Calculations on SrCaRhGa (R3m) with rMS-RPBEl (remark: doubtful) yield an average band velocity magnitude at EF of 4.091 10⁵ m/s. Calculations on the (0001) Sn2 V1 surface (P6_422) (12.1 Å thick layer) with PBEsol (remark: doubtful) yield an average DOS within approximately ±0.2 eV of the Fermi level of 0.883 states/eV per atom, a spin polarization P close to the Fermi level of 10.05 % and a maximum local spin moment of 2.245 Bohr magnetons.